Formula & Symmetry & Case & Method & Remark & Result \\
\hline
α-Al2O3 (0001) (hydroxylated, bridging OH: 15.3 nm⁻²) & - & surface O atom (bonded to H, and to Ta of the adsorbate; donating an H bond to O; 1.1 Å above the adsorbate-free surface's top heavy atom) beside reacted TaBr5 (turned into Br5HOTa (with OH from the slab, with no bond to the surface)), adsorbed at a surface density of 0.73 × 10¹⁴ per cm² & PBEsol ΔSCF on r²SCAN+rVV10 geometries & its lab check passed, but had no case like this; other products may be lower & BE(O 1s) relative to E_vac of the surface prior to adsorption (single-line experimental calibration) 535.33 eV; O 1s CLS relative to the substrate component 0.99 eV \\
bare zinc-blende ZnS(110) & - & N atom (bonded to 2 C, and to Zn of the surface) of intact adsorbed pyridine, adsorbed at a surface density of 0.82 × 10¹⁴ per cm² & PBEsol ΔSCF on r²SCAN+rVV10 geometries & not checked against measurements; less sure, as electrons probably drifted into a level that the hole pulls down & N 1s binding energy shift referenced to N bonded to 2 C in gaseous C5H5N 0.56 eV \\
alpha-AlF3 (01-12), 6-fold coordinated site & - & reaction Al(OiPr)* + 2 F* → Al vacancy + AlF2(OiPr)(g) at a top Al atom (originally bonded to 6 F), surface area of 1.92 nm² per cell & r²SCAN+rVV10 & not checked against measurements & E_des of the etch product 6.32 eV \\
ScAl & Pm-3m & dissolved Os, rich limits set by the pure elements or spontaneous vacancies, ignoring other compounds & RPBE on r²SCAN geometries & the same calculation in r2SCAN missed its lab check & activation energy for Al-vacancy-mediated diffusion at equilibrium under Sc-rich conditions, referenced to the most stable site 2.88 eV; Q (V_Al mechanism, equilibrium, Al-rich, from the most stable site) 3.74 eV \\
gas-phase dissociation PtMe2(PMe3) → PtMe2 + PMe3 & - & - & B2GP-PLYP-D3(BJ)//ωB97X-D3(BJ) & not checked against measurements & bond dissociation energy at 0 K 1.88 eV \\
clean monoclinic ZrO2(-111) surface & - & surface Zr atom (bonded to 6 O, and to O of the adsorbate; 1.4 Å below the adsorbate-free surface's top heavy atom; one of 2 alike) beside reacted CF3COOH (split into C2F3O2 (on Zr) and H (on O)), adsorbed at a surface density of 0.75 × 10¹⁴ per cm² & r²SCAN ΔSCF on r²SCAN+rVV10 geometries & its lab check passed, but had no case like this; other products may be lower; less sure for a transition metal in a compound & Zr 3d5/2 CLS relative to the substrate component 0.01 eV; initial-state contribution to the Zr 3d5/2 core-level shift relative to the substrate peak -0.07 eV; screening component of the substrate-referenced zirconium 3d5/2 binding-energy shift 0.08 eV \\
α-cristobalite SiO2(101) with 4.9 single silanols per nm² & - & Ga atom (in C4H11GaN2; bonded to 2 N, and to 2 O of the surface) of the adsorbed product of the step O-Ga(NMe2)2* + H → O-Ga(NMe2)(NMeCH2)* + H2 (earlier: Ga(NMe2)3 monomer binds at O-H and loses NMe2 as HNMe2), coverage 0.61 per nm² & HSE06 ΔSCF on r²SCAN+rVV10 geometries & its lab check passed, but had no case like this; its calibration, in a metal, may not carry over; the product may have lower forms & BE(Ga 2p3/2) relative to E_vac of the surface prior to adsorption (single-line experimental calibration) 1123.72 eV \\
amorphous Ga-Zn-O with Ga:Zn = 5:1 & - & Ga atom (with a share of the trapped electrons; neighbours O at 1.94, 1.96 and 1.99 Å; nearest metal Zn at 2.49 Å; 2.6 Å from the defect) at interstitial H (charge -1; as a hydroxyl; nearest metals Ga at 2.4 Å, Ga at 2.5 Å, Ga at 2.5 Å, Ga at 2.6 Å and Zn at 2.6 Å) & LAK ΔSCF on r²SCAN geometries & not checked against measurements; a learned potential made the glass; metals trap two of the electrons; includes a lasting rearrangement of the glass; without the cell's charged background, about 0.2 eV higher per unit of positive charge & Ga 2p chemical shift in binding energy, referenced to the average of all Ga sites in the defect-free film -0.30 eV \\
bare Si(100), with buckled dimers (p(2×2)) & - & reaction SiH3(NiPr2) → SiH3* + NiPr2* (dissociative adsorption), 1.18 nm² cell & r²SCAN+rVV10 & not checked against measurements; the path was followed in a higher electronic state & E(product) − E(separated reactants) -2.33 eV \\
aluminium nitride & - & Sc–Zr complex (ScAl–ZrAl), charge 0, spin 1/2, about C1 symmetry, nucleus: Zr with 4 N at 2.04 to 2.12 Å, part of the defect and with the most spin & DD-PBE0 on HSE06 geometries & - & Voronoi atomic spin population ρ 0.321 electrons \\
magnesium monoxide & - & B–F complex (BMg–FO), charge +1, spin 1/2, about Cs symmetry, nucleus: O with 6 Mg at 2.04 to 2.13 Å, 4.19 Å from the atom with the most spin, mean of 2 alike & HSE06 hybrid DFT & - & a_iso(¹⁷O) -4.90 MHz; ¹⁷O anisotropic HFCC A_aniso (A∥ = A_iso + 2A_aniso) -0.37 MHz; quadrupolar coupling constant χ of oxygen-17 -0.22 MHz; asymmetry parameter η 0.34; Voronoi atomic spin population ρ 0.003 electrons; site-projected net spin of s character (PAW sphere) 0.001 electrons \\
t-ZrO2:Sc (P42/nmc) with 12.5% Sc on the cation sublattice and 3.12% charge-compensating V_O on the O sublattice & - & Zr28Sc4O62 SQS supercell, one configuration, matched to the polar phase's (001) plane at 0% biaxial strain, own lowest-energy orientation & DFT-LDA & not checked against measurements & calculated energy band gap (counting any defect levels) 3.95 eV \\
OCHCH2CO(ads) → OCCH2CO(ads) + H(ads) on the Ir(100) surface & - & - & RPBE//rev-vdW-DF2 & - & activation energy from the adsorbed reactant 0.34 eV \\
the reaction Al(C2H5)* + H* → Al* + C2H6* on Al/Cu-terminated η2-CuAl(001) (axes b < c < a) & - & - & r²SCAN+rVV10//rev-vdW-DF2 & this method puts whole depositions too far uphill & energy of reaction with all species adsorbed separately -0.19 eV \\
monoclinic hafnium dioxide & - & Ni interstitial (Ni_i), spin-polarized, total moment 1 μB at charge state +3 and 0 μB at charge state +2 & r2SCAN meta-GGA & - & generalized coordinate change ΔQ, charge states +3/+2 2.59 amu^½ Å; maximum atomic displacement between charge states +3 and +2 0.24 Å \\
germanium & - & C–S complex (CGe–SGe), at the measured lattice, charge +1, C3v symmetry, local vibrational mode: the highest of 2, 2-fold degenerate & HSE06 hybrid DFT & - & vibrational wavenumber in the harmonic approximation using a cell with 64 sites and a single k point 645 1/cm \\